Compound & Symmetry & System & Theory & Remark & Result \\
\hline
CsAsF6 & R-3, no. 148 & holes & r²SCAN+SOC & The holes are so heavy that they may hop rather than move in bands, which the calculation assumes & 900 K Seebeck coefficient when doped to 1e+18 carriers per cubic centimeter 943 uV/K; 900 K Seebeck coefficient when doped to 1e+19 carriers per cubic centimeter 745 uV/K; 900 K Seebeck coefficient when doped to 1e+20 carriers per cubic centimeter 547 uV/K; 900 K Seebeck coefficient when doped to 1e+21 carriers per cubic centimeter 347 uV/K \\
CaZnSi2O6 clinopyroxene & - & electrons & r²SCAN+SOC & - & 900 K Seebeck coefficient when doped to 1e+18 carriers per cubic centimeter -526 uV/K; 900 K Seebeck coefficient when doped to 1e+19 carriers per cubic centimeter -329 uV/K; 900 K Seebeck coefficient when doped to 1e+20 carriers per cubic centimeter -149 uV/K \\